Computed values

Li14P2O3N6 in P-3, holes / HSE06 + SOC / Seebeck coefficient at room temperature and a carrier concentration of 1e+18 cm⁻³: 787 μV/K / Seebeck coefficient at room temperature and a carrier concentration of 1e+19 cm⁻³: 588 μV/K / Seebeck coefficient at room temperature and a carrier concentration of 1e+20 cm⁻³: 390 μV/K / Seebeck coefficient at room temperature and a carrier concentration of 1e+21 cm⁻³: 195 μV/K
Sr5(PO4)3F in P6_3/m, p-type conduction / HSE06 + SOC (remark: The holes are so heavy that they may hop rather than move in bands, which the calculation assumes) / maximum PF/τ at room temperature: 4.6 ×10¹⁰ W/(m K² s) / maximum PF/τ at 600 K: 5.4 ×10¹⁰ W/(m K² s) / maximum PF/τ at 900 K: 5.1 ×10¹⁰ W/(m K² s)
Ba3Hf2O7 in I4/mmm, electrons / HSE06 + SOC / Seebeck coefficient at 600 K and a carrier concentration of 1e+18 cm⁻³: -630 μV/K / Seebeck coefficient at 600 K and a carrier concentration of 1e+19 cm⁻³: -433 μV/K / Seebeck coefficient at 600 K and a carrier concentration of 1e+20 cm⁻³: -250 μV/K / Seebeck coefficient at 600 K and a carrier concentration of 1e+21 cm⁻³: -98 μV/K
SrRuO3 in P2_1/m / r2SCAN meta-GGA / magnetic moment: 0.00 μB per atom [expt.: SrRuO3 (GdFeO3-type orthorhombic perovskite, Pnma): saturation moment per atom 0.32 μB (approximate)]
LiAlSi in F-43m / r2SCAN meta-GGA / α_e: 0.132 / electron polaron binding energy: 6.9 meV / polaron effective mass m*_p (electron): 0.27 m₀ / Frohlich coupling strength for holes: 0.140 / binding energy E_pol of a hole polaron: 7.3 meV / h⁺ polaron eff. mass: 0.27 m₀
PbO in Pmn2_1 / r2SCAN+rVV10 and r2SCAN / centre wavenumber of the strongest Raman band: 173 cm-1 / area percentage of the strongest Raman peak: 57 / scattering efficiency of the strongest Raman-active phonon: 2600 ×10⁻⁹ per cm per sr / Raman scattering efficiency integrated over the whole spectrum: 4700 ×10⁻⁹ per cm per sr / average high-frequency dielectric constant ε_∞: 6.63
Ca3Ir(CN)3 in P6_3/m / HSE06 + SOC / thermopower S (undoped, a direction, 900 K): -618 μV/K / intrinsic c-axis thermopower at 900 K: -426 μV/K
Ca2LaInTe4 in P2/m / r2SCAN+rVV10 / vibrational Helmholtz free energy at 50 K: 18 meV/atom / vibrational Helmholtz free energy at 100 K: 10 meV/atom / vibrational Helmholtz free energy at 200 K: -20 meV/atom / vibrational Helmholtz free energy at 298 K: -61 meV/atom / vibrational Helmholtz free energy at 600 K: -233 meV/atom / vibrational Helmholtz free energy at 1000 K: -521 meV/atom